{"formula": "CaRuO2Se", "sg": "#123", "case": "P = 15 GPa", "xc": "DFT (r2SCAN)", "remark": "doubtful", "spin polarisation in the vicinity of the Fermi level [%]": 29.23, "highest spin magnetic moment among all atomic sites [Bohr magnetons]": 0.577}
{"formula": "chalcopyrite zinc germanium phosphide", "sg": "#122", "xc": "r2SCAN+D3(BJ)", "theoretical bandgap energy [eV]": 1.40, "measured": "band gap = 2.2 eV (chalcopyrite, 0 K, direct)"}